Computed values

Nb4C3P [#194] | DFT (r2SCAN) | ratio of absorption cross-section to particle volume for a small sphere suspended in water at wavelengths of 400 to 700 nm: 14 μm²/μm³ | ratio of absorption cross-section to particle volume for a small sphere suspended in water at wavelengths of 700 to 1350 nm: 3.1 μm²/μm³
Cs2KYbBr6 [#225] | r2SCAN+rVV10 | abs(C_Q) for K: 0.020 MHz | highest NQR transition frequency for K: 0.010 MHz | V_zz at the Br nucleus: 7.60 ×10²¹ V/m² | asymmetry parameter of the electric field gradient at Br: 0.25 | abs(C_Q) for Br: 56.7 MHz | highest NQR transition frequency for Br: 28.7 MHz
Sr4PaNp3N8 [#166] | DFT (r2SCAN) | density of states at the Fermi energy: 0.24 per eV per atom
MnBr2Cl [#52] | DFT (r2SCAN) | average on-site plus induced spin moment μ_s per Mn: 3.99 Bohr magnetons